First-principles data

ZnCdS2 (P3m1), neutral S vacancy (next to 3 Cd and 1 Zn), 36-atom cell, from the pure elements by optB88-vdW (remark: doubtful: it includes the strain energy of another functional's geometry) → defect formation energy 1.66 eV